First-principles data

We ran PBE on Na2NiO2 (#139) and found that its transverse speed of sound in a polycrystal is 1.861 km/s and its elastic Debye temperature is 232.0 K. When Sr2RuO4 (#69) is calculated with r2SCAN (remark: doubtful: two programs disagree under PBEsol), the computed band gap is 0.00 eV.